Calculated properties

Q: What does DFT-r2SCAN give for ordered Hf0.5Ti0.5O2 (space group #65)?
A: The net magnetization is 0.00 μB/atom.

Task: estimate the DFT-HSE06 result for Cd2GeS4 (space group I-4).
Answer: calculated band gap 2.80 eV

Task: estimate the DFT-r2SCAN result for a (010) slab of hafnium niobium carbide Hf5NbC5 (space group #12).
Answer: surface formation energy 1.73 J m⁻²

Task: estimate the r2SCAN+D4 result for Bi4Nb4O15Cl2 (space group P-1).
Answer: D_calc 6.74 g/cc and formation energy ΔE_cp relative to the most competing phases 21 meV atom⁻¹

Q: What does HSE06+D3 give for strontium hafnium selenide (space group #62)?
A: The net magnetization is 0.00 μB/atom.

Task: estimate the DFT-r2SCAN result for a (112) slab of Rh3Cu intermetallic (space group #139).
Answer: surface formation energy 2.04 J m⁻²

Q: What does DFT-r2SCAN give for a (301) slab of Mo3NiPt2 intermetallic (space group #11) (ISPIN = 1)?
A: The work function φ is 4.72 eV.

Q: What does DFT-r2SCAN give for Ta3Nb5GaGe7As8 (space group #6)?
A: The E_f is -0.48 eV atom⁻¹.

Q: What does DFT-r2SCAN give for a (010) slab of zinc beryllium telluride ZnBe2Te3 (space group #9)?
A: The surface formation energy is 0.38 J m⁻².

Q: What does r2SCAN+rVV10 give for OsSiS (space group Pmn21)?
A: The bulk modulus K is 191 GPa.

Q: What does DFT-r2SCAN give for the gallium tungsten nitride Ga2WN4 (space group #227)?
A: The net magnetization is 0.00 μB/atom.

Q: What does DFT-r2SCAN give for a (10-10) slab of yttrium scandium molybdenum antimonide Y3Sc3MoSb2 (space group #189)?
A: The surface formation energy is 1.05 J m⁻².